First-principles data

With DFT-PBEsol, we obtain for RuNi₃Pt₂ [Amm2, orthorhombic] a near-Fermi-level density of states (DOS, window half-width ≈ 0.4 eV) of 1.606 states/eV per atom, a spin polarization near the Fermi level of -25.70 %, a maximum atom-resolved spin moment of 0.782 μ_B and an energy of mixing ΔE_mix (reference states: RuNi₅ and RuPt₅, both in space group Amm2) of -49.78 meV per atom.
Calculations on AuAl [Pnma] with vdW-DF3-opt1 yield a near-Fermi-level density of states (DOS, window half-width ≈ 0.4 eV) of 0.239 states/eV per atom.
Calculations on Ga replacing Ti in Ti₃Se₄ [P6₃/m, hexagonal] (8.33% Ga) with HISS yield a near-Fermi-level density of states (DOS, window half-width ≈ 0.4 eV) of 0.282 states/eV per atom.
Calculations on Al substituting for Fe in MgFeC2O6 [R-3] (1 in 4) with DFT-HSE06 yield a near-Fermi-level density of states (DOS, window half-width ≈ 0.4 eV) of 0.090 states/eV per atom, a spin polarization near the Fermi level of -99.86 %, a net spin magnetisation per cell of 11 μ_B and a maximum atom-resolved spin moment of 3.434 μ_B.
Calculations on Co substituting for Cu in MoCuAl4 [P4/mmm] (1 in 4) with DFT (LDA) yield a near-Fermi-level density of states (DOS, window half-width ≈ 0.4 eV) of 0.526 states/eV per atom.
Calculations on V3Ga2N [P4132] with vdW-DF3-opt2 yield a near-Fermi-level density of states (DOS, window half-width ≈ 0.4 eV) of 0.647 states/eV per atom.
Calculations on a neutral Ir antisite on the La site in LaIrCoP₂ [I4̄m2, tetragonal] (25-atom cell) with r2SCAN+SOC yield a near-Fermi-level density of states (DOS, window half-width ≈ 0.4 eV) of 0.539 states/eV per atom.
With DFT (LDA), we obtain for Ta replacing Nb in NbMoSeTe₃ [P3m1, trigonal] (1 in 4) a near-Fermi-level density of states (DOS, window half-width ≈ 0.4 eV) of 0.565 states/eV per atom, a net spin magnetisation per cell of 0.003 μ_B and a maximum atom-resolved spin moment of 0.001 μ_B.
With DFT-PBEsol, we obtain for a neutral native Al interstitial in Y₂Cu₃Zn₄Al [P4̄m2, tetragonal] (40-atom cell) (remark: doubtful: it relaxed to a cell whose proportions differ from the given one's by over 8%) a near-Fermi-level density of states (DOS, window half-width ≈ 0.4 eV) of 0.482 states/eV per atom.
Calculations on Pd₇AuIn₄ [Cm, monoclinic] (far pair) with DFT-HSE06 yield a near-Fermi-level density of states (DOS, window half-width ≈ 0.4 eV) of 0.268 states/eV per atom.
Calculations on a neutral As-on-S antisite (site 2 of 2) in Sc4SiAsS2 [P2/m] (32-atom cell) with DFT (LDA) yield a near-Fermi-level density of states (DOS, window half-width ≈ 0.4 eV) of 0.268 states/eV per atom.
Calculations on a neutral native Sc interstitial in ScAsTe [P4/nmm, tetragonal] (24-atom cell) with vdW-DF3-opt1 yield a near-Fermi-level density of states (DOS, window half-width ≈ 0.4 eV) of 0.193 states/eV per atom.
Calculations on Co₃NiSi₄ [P4/mmm, tetragonal] with LDA (VWN) yield a near-Fermi-level density of states (DOS, window half-width ≈ 0.4 eV) of 0.728 states/eV per atom and a maximum atom-resolved spin moment of 0.000 μ_B.
Calculations on Cu substituting for Nb (12-fold site) in Nb3B2 [P4/mbm] (1 in 18) with HSE03 yield a near-Fermi-level density of states (DOS, window half-width ≈ 0.4 eV) of 0.277 states/eV per atom.
Calculations on Sc₄AsTe₃ [Cmmm, orthorhombic] with DFT-HSE06 yield a near-Fermi-level density of states (DOS, window half-width ≈ 0.4 eV) of 0.438 states/eV per atom.
Calculations on BaAg₃In₄ [P4/mmm, tetragonal] with optPBE-vdW yield a near-Fermi-level density of states (DOS, window half-width ≈ 0.4 eV) of 0.438 states/eV per atom.